First-principles data

| Compound | Symmetry | System | Method | Remark | Result |
|---|---|---|---|---|---|
| scandium oxybromide (ScOBr) | Pmmn | neutral scandium monovacancy, Sc-rich regime | r2SCAN+rVV10 | - | formation energy before geometry optimization 13.83 eV |
| ordered AlSb0.5P0.5 | I-42d | neutral aluminum monovacancy, Al-rich regime | r2SCAN+rVV10 | - | formation energy before geometry optimization 4.15 eV; total magnetic moment change ΔM 0.9 μ_B |
| ordered GaSb0.75As0.25 | P-43m | neutral arsenic monovacancy, As-rich regime | r2SCAN+rVV10 | ends as Ga on As's site beside a vacancy of Ga | formation energy before geometry optimization 3.70 eV |
| Hf3InN2 | P63/mmc | neutral nitrogen monovacancy, N-rich regime | r2SCAN | - | formation energy before geometry optimization 3.95 eV |
| SnCu3 | Cmcm | neutral tin monovacancy, Sn-rich chemical potential, lattice site 4c, frac. coords. [0, 0.92, 0.25] | r2SCAN | ends as Cu on Sn's site beside a vacancy of Cu | formation energy before geometry optimization 1.76 eV; total magnetic moment change ΔM 0.0 μ_B |
| 4H-Ge | P63/mmc | neutral Ge vacancy, site 4e at 0 0 0.09, Ge-rich | r2SCAN | - | formation energy before geometry optimization 2.85 eV; total magnetic moment change ΔM 0.0 μ_B |
| Ni2VGa | Fm-3m | neutral Ga vacancy, Ga-rich | r2SCAN | - | formation energy before geometry optimization 3.06 eV |
| PdBaS2 | Cmcm | neutral sulfur monovacancy, S-rich regime | r2SCAN+rVV10 | - | formation energy before geometry optimization 2.68 eV; total magnetic moment change ΔM 0.0 μ_B |
| Rh5CsS8 | C2/m | neutral sulfur monovacancy, under S-rich conditions, 4i site with fractional coordinates 0.08, 0, 0.63 | r2SCAN | - | formation energy before geometry optimization 2.47 eV; total magnetic moment change ΔM 0.0 μ_B |
| SnZrTe | P4/nmm | neutral zirconium monovacancy, Zr-rich regime | r2SCAN | - | formation energy before geometry optimization 2.46 eV; total magnetic moment change ΔM 0.0 μ_B |
| gadolinium aluminum garnet (Gd3Al5O12) | - | neutral aluminum monovacancy, 24d (0.38, 0, 0.25), Al-rich chemical potentials | r2SCAN | - | formation energy before geometry optimization 13.17 eV; total magnetic moment change ΔM 1 μ_B |
| Gd2SiO5 | C2/c | neutral O vacancy, site 8f at 0.2 0.14 0.67, O-rich | r2SCAN | - | formation energy before geometry optimization 6.47 eV; total magnetic moment change ΔM 0.0 μ_B |
| rock-salt zirconium carbide | - | neutral carbon monovacancy, C-rich regime | r2SCAN | - | formation energy before geometry optimization 1.88 eV; total magnetic moment change ΔM 0.0 μ_B |
| CdPb2TeO6 | C2/c | neutral oxygen monovacancy, Wyckoff site 8f, x = 0.16, y = 0.05, z = 0.85, O-rich chemical potential | r2SCAN | - | formation energy before geometry optimization 3.47 eV; total magnetic moment change ΔM 0.0 μ_B |
| AuRuY2 | P4/mmm | neutral gold monovacancy, Au-rich regime | r2SCAN | - | formation energy before geometry optimization 1.71 eV; total magnetic moment change ΔM 0.0 μ_B |
| La3Cu3Bi4 | I-43d | neutral La vacancy, La-rich | r2SCAN+rVV10 | - | formation energy before geometry optimization 5.01 eV |